Calculated properties

CdB2HfO6 in R-3, +1.6% (0001) biaxial strain; DFT-PBEsol; E_strain: 4.644 meV per atom; average in-plane stress (tensile positive): 4.487 GPa
TaNb2AsP2 in Cm, +2% strain along [100], no Poisson relaxation; DFT-PBE; E_strain: 4.990 meV per atom; uniaxial tensile stress (negative in compression): 4.968 GPa
Pt5PdGe2Si in Amm2, (001) in-plane biaxial strain of +2.4%, no out-of-plane cell relaxation; MACE-MPA-0 (machine-learned potential); E_strain: 19.26 meV per atom; average in-plane stress (tensile positive): 7.576 GPa
Al3P2As in P3m1, -1.6% (0001) biaxial strain; DFT-PBEsol; E_strain: 6.275 meV per atom; average in-plane stress (tensile positive): -2.960 GPa
FePt4Co3 in P-4m2, (001) in-plane biaxial strain of +1.5%, no out-of-plane cell relaxation; MACE-MPA-0 (machine-learned potential); E_strain: 9.616 meV per atom; average in-plane stress (tensile positive): 7.200 GPa
WCrO6, freestanding sheet, +1% equibiaxial in-plane strain; PET-MAD-S 1.6 (machine-learned potential); E_strain: 1.474 meV per atom; average in-plane stress (tensile positive): 1.359 N/m
Co6ZrSiGe5 in P6mm, -3% biaxial strain in the (0001) plane; LAK; E_strain: 27.81 meV per atom; average in-plane stress (tensile positive): -12.10 GPa
InSn in Cmme, -4.5% biaxial strain in the (100) plane; DFT-PBE (remark: doubtful); E_strain: 7.962 meV per atom
CdMgS2 in R3m, +1% (0001) biaxial strain; AM05; E_strain: 1.474 meV per atom; average in-plane stress (tensile positive): 0.948 GPa
KLaSiS4 in P2_1/m, uniaxially strained by -0.5% along [100]; MACE-MPA-0 (machine-learned potential); E_strain: 0.089 meV per atom; uniaxial tensile stress (negative in compression): -0.213 GPa
In3GaSe3S in P3m1, +1.2% (0001) biaxial strain; PET-OMAD-S+D3(BJ) (machine-learned potential); E_strain: 2.053 meV per atom; average in-plane stress (tensile positive): 1.051 GPa
Sn3PtSe8 in P-3m1, -1.6% (0001) biaxial strain; rev-vdW-DF2; E_strain: 4.880 meV per atom; average in-plane stress (tensile positive): -2.014 GPa
ZnCdW2O8 in P2, +0.8% uniaxial strain along [100]; SevenNet-l3i5 (machine-learned potential); E_strain: 0.280 meV per atom; uniaxial tensile stress (negative in compression): 0.911 GPa
MgCd4O5 in Cm, -1% uniaxial strain along [010]; PET-OMAD-S+D3(BJ) (machine-learned potential); E_strain: 0.233 meV per atom; uniaxial tensile stress (negative in compression): -0.513 GPa
SnSi3C2Ge2 in Pm, shear strain of +1.2% between the [001] and [010] directions; DFT-PBEsol; E_strain: 0.369 meV per atom; shear stress component: 0.643 GPa
zinc blende SnC in F-43m, uniaxially strained by -1.6% along [110]; BLYP; E_strain: 2.743 meV per atom; uniaxial tensile stress (negative in compression): -3.193 GPa
MgZn3Se4 in P3m1, +4.5% (0001) biaxial strain; PET-OMAD-S (machine-learned potential); E_strain: 29.83 meV per atom; average in-plane stress (tensile positive): 4.287 GPa
NiO in P4_2/mmc, uniaxially strained by +2% along [100]; SevenNet-l3i5 (machine-learned potential); E_strain: 1.877 meV per atom; uniaxial tensile stress (negative in compression): 2.727 GPa
In2Ga3As5 in C2, uniaxially strained by -3.6% along [100]; PBE+D3; E_strain: 7.325 meV per atom; uniaxial tensile stress (negative in compression): -2.651 GPa
TaVRu2 in P4/mmm, -1.5% (001) biaxial strain; DFT (r2SCAN) (remark: doubtful); E_strain: 7.162 meV per atom
GeSi2O6 in C222, uniaxially strained by +2% along [010]; rigid-ion Morse (force field); E_strain: 1.979 meV per atom; uniaxial tensile stress (negative in compression): 2.169 GPa
NiZnSn2 in P-3m1, -2% (0001) biaxial strain; DFT (LDA) (remark: doubtful); E_strain: 10.32 meV per atom
SnBiSbTe4, freestanding sheet, +1.5% equibiaxial in-plane strain; DFT-PBE; E_strain: 2.948 meV per atom; average in-plane stress (tensile positive): 1.326 N/m
Mg2Cd2Se3Te in P3m1, +3.6% (0001) biaxial strain; SevenNet-0+D3(BJ) (machine-learned potential); E_strain: 15.50 meV per atom; average in-plane stress (tensile positive): 2.263 GPa
ZnGePAs in I2_12_12_1, uniaxially strained by +1% along [010]; DFT-PBE; E_strain: 0.512 meV per atom; uniaxial tensile stress (negative in compression): 0.791 GPa
YScInN3 in I4mm, +4.5% (110) biaxial strain; DFT-PBE; E_strain: 37.94 meV per atom; average in-plane stress (tensile positive): 8.881 GPa
PbB2GeO6 in R-3, (0001) in-plane biaxial strain of +3%, no out-of-plane cell relaxation; DFT-PBEsol; E_strain: 22.04 meV per atom; average in-plane stress (tensile positive): 10.49 GPa
SnPbGe2Si16 in Pm, (001) in-plane biaxial strain of +4.5%, no out-of-plane cell relaxation; DFT-PBE; E_strain: 45.74 meV per atom; average in-plane stress (tensile positive): 6.689 GPa
Ti2CoPtSi2 in P2_1/m, +3.6% strain along [100], no Poisson relaxation; SevenNet-0 (machine-learned potential); E_strain: 11.72 meV per atom; uniaxial tensile stress (negative in compression): 7.099 GPa
TaNbP2 in Imm2, uniaxially strained by -1% along [010]; DFT-PBE; E_strain: 1.331 meV per atom; uniaxial tensile stress (negative in compression): -2.493 GPa
CdZn3S3Se in P3m1, +3% (0001) biaxial strain; Stillinger-Weber (force field); E_strain: 17.29 meV per atom; average in-plane stress (tensile positive): 4.176 GPa
Sn2GeSeTe2 in P-3m1, (0001) in-plane biaxial strain of +1.6%, no out-of-plane cell relaxation; PET-OMAD-S (machine-learned potential); E_strain: 4.371 meV per atom; average in-plane stress (tensile positive): 1.581 GPa